[BEEF-vdW] orthorhombic PdSiS in Pca2₁ (remark: doubtful: the gap is so narrow that the bands may be inverted): electron effective mass = 0.16 m_0